Calculated properties

bare NiAl(110), reaction MoOCl4 → MoOCl3* + Cl*, 0.92 nm² cell, gas at 10 Pa; transition-state theory on rev-vdW-DF2//r2SCAN+rVV10 (remark: this method missed its lab check on sticking probabilities); log10 of the rate constant from the adsorbed state in s⁻¹ at 250 °C: 12.1
bare (100) face of TiN, inhibitor layer of benzaldehyde (bound by benzaldehyde → benzaldehyde*), 1.78 nm² surface unit cell; optB88-vdW//r2SCAN+rVV10 (remark: r2SCAN+rVV10 missed its lab check on layers' densities and losses); reaction energy per added molecule from 0 to 0.6 per nm²: -1.79 eV
amorphous Si3N4 with 4.3 NH2 and 4.3 NH per nm², carrying the product of N-H* + MoO2(acac)2 → N-MoO2(acac)* + Hacac, H2 adsorbed, 2.33 nm² surface unit cell; r2SCAN+rVV10 (remark: not checked against measurements; one patch of a glass that a learned potential made; the precursor's own reaction is doubtful; the reference surface relaxed to a lower form; the slab has a lower form); molecular adsorption energy (negative if bound): -0.06 eV
amorphous MoO3 slab with a surface OH density of 4.1 per nm², modeling the native oxide on molybdenum, reaction O-H* + HfCl4 → O-HfCl3* + HCl at a full inhibitor layer of pyridine (bound by pyridine → C5H4N* + H*; 2.0 per nm²), 1.46 nm² supercell, gas pressure 10 Pa; transition-state theory on rev-vdW-DF2//r2SCAN+rVV10 (remark: not checked against measurements; a structure isn't fully relaxed; from a constrained structure, not a true saddle; its electronic state is in doubt; one patch of a glass that a learned potential made; with estimated vibrations); log10 of the net turnover frequency in s⁻¹ at 150 °C, neglecting competing reactions: 3.8; log10 of the net turnover frequency in s⁻¹ at 350 °C, neglecting competing reactions: 4.1
amorphous HfO2 with 6.7 OH/nm², tetrakis(ethylmethylamido)hafnium adsorbed on a full inhibitor layer of ethanol (bound by EtOH + OH* → C2H5O* + H2O; 5.9 per nm²), less one molecule per cell,, 1.19 nm² supercell, gas pressure 10 Pa; transition-state theory on rev-vdW-DF2//r2SCAN+rVV10 (remark: not checked against measurements; crowded by its periodic images; one patch of a glass that a learned potential made; with estimated vibrations); log10 of the equilibrium site occupancy (fraction of sites) by the intact molecule at 250 °C, neglecting reactions: -9.3
amorphous SiO2 with 4.1 OH per nm², carrying the product of O-H* + CoCp(CO)2 → O-Co(CO)2* + CpH, H2 adsorbed, 1.45 nm² cell, gas at 10 Pa; transition-state theory on optB88-vdW//r2SCAN+rVV10 (remark: not checked against measurements; one patch of a glass that a learned potential made; the precursor's own reaction is doubtful; the slab has a lower form); log10 of the equilibrium site occupancy (fraction of sites) by the intact molecule at 250 °C, neglecting reactions: -7.0
GaN(0001), with OH on three in four of the top Ga atoms and H2O on the rest, MoCl5 adsorbed, 1.05 nm² cell; r2SCAN+rVV10 (remark: a lower, reacted state exists; includes a surface proton's move; the polar slab has an unscreened field; the slab has a lower form); nearest-neighbour distance from the molecule's Mo to surface O: 1.83 angstrom; nearest-neighbour distance from the molecule's Cl to surface H: 1.94 angstrom; max. Δd/d0 of the molecule's Mo-Cl bonds on adsorption: 10 %; sum of the Bader net atomic charges over the adsorbed molecule: -0.41 e
clean Ru(0001), reaction imidazole → N2C3H3* + H* (by N-H scission), 1.01 nm² supercell, gas pressure 10 Pa; transition-state theory on rev-vdW-DF2//r2SCAN+rVV10 (remark: this method missed its lab check on sticking probabilities; assumes that the H is carried off; with estimated vibrations); log10 of the net turnover frequency in s⁻¹ at 150 °C, neglecting competing reactions: 4.5; log10 of the net turnover frequency in s⁻¹ at 250 °C, neglecting competing reactions: 4.4; log10 of the net turnover frequency in s⁻¹ at 350 °C, neglecting competing reactions: 4.4; log10 of the net turnover frequency in s⁻¹ at 450 °C, neglecting competing reactions: 4.4
clean W(110), reaction [C4H9S]* + SiH(NMe2)3 → NMe2* + [C4H9S]SiH(NMe2)2 (SiH(NMe2)3 = tris(dimethylamino)silane) at a full inhibitor layer of butanethiol (bound by BuSH → C4H9S* + ½ H2; 6.1 per nm²), less one molecule per cell,, 1.48 nm² supercell, gas pressure 10 Pa; transition-state theory on rev-vdW-DF2//r2SCAN+rVV10 (remark: not checked against measurements; from a constrained structure, not a true saddle; the reference layer relaxed to a lower form; with estimated vibrations); log10 of the rate constant from the adsorbed state in s⁻¹ at 250 °C: -34.8
clean Mo(110), reaction Si(NCO)4 → Si(NCO)3* + NCO* at a full inhibitor layer of (dimethylamino)trimethylsilane (bound by SiMe3(NMe2) → SiC5H14N* + ½ H2; 2.0 per nm²), less one molecule per cell,, 1.54 nm² surface unit cell; rev-vdW-DF2//r2SCAN+rVV10 (remark: not checked against measurements); E(adsorbed products) − E(separated reactants): -4.47 eV
amorphous Al2O3 with 7.2 OH/nm², H2 adsorbed on a full inhibitor layer of 1-octanethiol (bound by OctSH + OH* → C8H17S* + H2O; 4.5 per nm²), 1.11 nm² surface unit cell; rev-vdW-DF2//r2SCAN+rVV10 (remark: r2SCAN+rVV10 missed its lab check on layers' densities and losses; one patch of a glass that a learned potential made; the slab has a lower form); molecular adsorption energy (negative if bound): -0.04 eV
La2O3(0001) (hexagonal, hydroxylated, 10.0 OH/nm²), MoO2Cl2 adsorbed on a full inhibitor layer of butanethiol (bound by BuSH + OH* → C4H9S* + H2O; 5.8 per nm²), 1.20 nm² supercell, gas pressure 10 Pa; transition-state theory on rev-vdW-DF2//r2SCAN+rVV10 (remark: not checked against measurements; the slab has a lower form; the surface has many forms, and lower ones may exist; with estimated vibrations); log10 of the equilibrium site occupancy (fraction of sites) by the intact molecule at 400 °C, neglecting reactions: -11.5
clean C54-TiSi2(001), reaction C5H13O2Si* + H2O → C5H14O3Si + H* at a full inhibitor layer of trimethoxy(propyl)silane (bound by Si(nPr)(OMe)3 → SiC5H13O2* + CH3O*; 1.3 per nm²), 1.57 nm² surface unit cell; optB88-vdW//r2SCAN+rVV10 (remark: r2SCAN+rVV10 missed its lab check on layers' densities and losses; other bonds change too; the slab has a lower form); E(adsorbed products) − E(separated reactants): -0.81 eV; overall energy change of reaction from isolated reactants to isolated products: 0.93 eV; energy cost of desorbing the volatile by-product: 1.74 eV
a-WO3 surface (4.1 OH nm⁻²) representing the native oxide of tungsten, reaction [C2H5O]* + MoCl5 → Cl* + [C2H5O]MoCl4 at a full inhibitor layer of ethanol (bound by EtOH + OH* → C2H5O* + H2O; 3.4 per nm²), 1.46 nm² supercell, gas pressure 10 Pa; transition-state theory on HSE06-D3(BJ)//r2SCAN+rVV10 (remark: not checked against measurements; a higher saddle may lie on the way; an unconfirmed saddle; one patch of a glass that a learned potential made; with estimated vibrations); log10 of the rate constant from the adsorbed state in s⁻¹ at 400 °C: -4.3
bare cubic TaN(100), distorted, MoCl5 adsorbed on a full inhibitor layer of (dimethylamino)trimethylsilane (bound by SiMe3(NMe2) → SiC5H14N* + ½ H2; 1.9 per nm²), 1.54 nm² cell; transition-state theory on r2SCAN+rVV10 (remark: not checked against measurements; its electronic state is in doubt; the ideal slab's distortion is peculiar to this cell; with estimated vibrations); Arrhenius Ea for molecular desorption at 400 °C: 6.52 eV; lg(A/s⁻¹) for desorption of the undissociated molecule, T = 400 °C: 19.6; lg(k_des/s⁻¹), molecular desorption, T = 250 °C: -43.2; lg(k_des/s⁻¹), molecular desorption, T = 400 °C: -29.2; lg(k_des/s⁻¹), molecular desorption, T = 550 °C: -20.3
clean Cu(111), pentakis(dimethylamido)tantalum adsorbed on a full inhibitor layer of aniline (bound by aniline → C6H6N* + ½ H2; 5.4 per nm²), less one molecule per cell,, 1.48 nm² surface unit cell; rev-vdW-DF2//r2SCAN+rVV10 (remark: not checked against measurements); molecular adsorption energy (negative if bound): -0.58 eV
amorphous Si2N2O with 1.7 NH2, 3.4 OH and 3.4 NH per nm², reaction O-H* + Ru(PhEt)(Et-chd) → O-Ru(Et-chd)(PhEt·H)* (Ru(PhEt)(Et-chd) = (1-ethyl-1,4-cyclohexadiene)(ethylbenzene)ruthenium), 1.18 nm² cell, gas at 10 Pa; transition-state theory on r2SCAN+rVV10 (remark: this method missed its lab check on sticking probabilities; a higher saddle may lie on the way; a lower path may exist; an unconfirmed saddle; crowded by its periodic images; from a constrained structure, not a true saddle; its edge-sharing tetrahedra may be unusually reactive; one patch of a glass that a learned potential made; the slab has a lower form; with estimated vibrations); log10 of the attempt frequency for reaction from the adsorbed state in s⁻¹ at 250 °C: 11.3; log10 of the rate constant from the adsorbed state in s⁻¹ at 250 °C: -2.4
OH-terminated wurtzite ZnO(0001) with a bridging hydroxyl density of 5.6 nm⁻², (cyclopentadienyl)tris(dimethylamido)hafnium adsorbed, 1.08 nm² surface unit cell; transition-state theory on optB88-vdW//r2SCAN+rVV10 (remark: not checked against measurements; a lower, reacted state exists; includes a rearrangement of the surface; the adsorbed molecule has a nearly broken bond; the polar slab has an unscreened field); Arrhenius Ea for molecular desorption at 250 °C: 2.10 eV; lg(k_des/s⁻¹), molecular desorption, T = 150 °C: -2.1; lg(k_des/s⁻¹), molecular desorption, T = 250 °C: 2.7; lg(k_des/s⁻¹), molecular desorption, T = 350 °C: 5.9; lg(k_des/s⁻¹), molecular desorption, T = 450 °C: 8.2
Si0.5Ge0.5(100) with Si–Ge dimers each carrying OH on the Si and H on the Ge, the OH alternating sides along the row, Mo(CO)6 adsorbed, 1.22 nm² surface unit cell; HSE06-D3(BJ)//r2SCAN+rVV10 (remark: not checked against measurements; one random arrangement of the alloy); molecular adsorption energy (negative if bound): -0.69 eV
clean Co(0001), reaction RuCp2 → C10H9Ru* + H* (by C-H scission; RuCp2 = bis(cyclopentadienyl)ruthenium), 0.84 nm² supercell, gas pressure 10 Pa; transition-state theory on r2SCAN+rVV10 (remark: this method missed its lab check on sticking probabilities; a higher saddle may lie on the way; assumes that the H is carried off; crowded by its periodic images; the adsorbed molecule has a nearly broken bond; with estimated vibrations); log10 of the net turnover frequency in s⁻¹ at 150 °C, neglecting competing reactions: 2.0; log10 of the net turnover frequency in s⁻¹ at 250 °C, neglecting competing reactions: 3.7; log10 of the net turnover frequency in s⁻¹ at 350 °C, neglecting competing reactions: 4.1; log10 of the net turnover frequency in s⁻¹ at 450 °C, neglecting competing reactions: 4.0
amorphous TiO2 with 4.1 OH per nm² after the reaction O-H* + Ru(EtCp)(NC4H4) → O-Ru(EtCp)* + pyrrole, reaction Ru(EtCp)* + H2 → RuH* + EtCpH, 1.46 nm² supercell, gas pressure 10 Pa; transition-state theory on optB88-vdW//r2SCAN+rVV10 (remark: not checked against measurements; from a constrained structure, not a true saddle; one patch of a glass that a learned potential made; with estimated vibrations); Arrhenius activation energy referenced to the adsorbed state at 250 °C: 1.67 eV; log10 of the rate constant from the adsorbed state in s⁻¹ at 250 °C: -1.6; log10 of the reactive sticking coefficient at 250 °C: -16.2
bare CoSi2(111), ending in a Si-Co-Si trilayer, reaction Hf(NMe2)4 → C8H23HfN4* + H* (by C-H scission; Hf(NMe2)4 = tetrakis(dimethylamido)hafnium) at a full inhibitor layer of butanethiol (bound by BuSH → C4H9S* + H*; 3.6 per nm²), 1.10 nm² cell; rev-vdW-DF2//r2SCAN+rVV10 (remark: not checked against measurements; a product has no bond to the surface, and might desorb); E(adsorbed products) − E(separated reactants): 0.89 eV